{"compound": "Ca2CoZnO2S2", "space_group": "P3m1", "method": "CHGNet 0.3.0 (machine-learned potential)", "bulk modulus [GPa]": 57}
{"compound": "Au6TiY", "space_group": "#25", "method": "SevenNet-l3i5 (machine-learned potential)", "bulk modulus [GPa]": 112}